Computed values

Q: What does DFT-r2SCAN give for a pair made of H in an interstitial position and substitutional Sn on the Si site (H_i–Sn_Si) in alpha-quartz silica in P3221, no. 154 (charge -1, C1 symmetry, local vibrational mode: the highest of 2, mainly a stretch of O-H) (remark: rough, as the stretch pulls hard on its neighbours)?
A: The H→D isotope shift of the defect's harmonic vibrational frequency is -853.0 cm⁻¹, the ν(H)/ν(D) (harmonic, H → D at the defect) is 1.367 and the Δω_harm (¹⁶O → ¹⁸O at an O site 0.99 Å from the defect H) is -11.4 cm⁻¹.

Task: estimate the DFT-r2SCAN result for a pair made of Cl in an interstitial position and a substitutional C atom (Cl_i–C_Si) in c-silicon (charge +1, C1 symmetry, local vibrational mode: the 3rd highest of 3).
Answer: harmonic vibrational frequency shift on substituting ¹³C for the defect's ¹²C -17.1 cm⁻¹